{"compound": "In2Ta2NbS6", "space_group": "R32", "method": "DFT (r2SCAN)", "average imaginary part of the interband relative permittivity (800–2500 nm)": 2.1}